Compound	System	Functional	Remark	Adsorption energy before reaction (negative if bound) [eV]	Reaction energy (from the separated reactants to the separated products) [eV]	Reaction energy (from the separated reactants to the adsorbed products, before desorption) [eV]	Desorption energy of the gaseous product [eV]
hydroxylated α-cristobalite SiO2(101) with 4.9 single silanols per nm²	reaction O-Mn(EtCp)* + HCOOH → O-Mn(O2CH)* + EtCpH (co-reactant's ligand exchange; following O-H* + Mn(EtCp)2 → O-Mn(EtCp)* + EtCpH; the grafted Mn is bonded to one O and one OH of the surface), 1.63 nm² surface cell	r2SCAN+rVV10	not checked against measurements	-1.06	-0.42	-1.36	0.93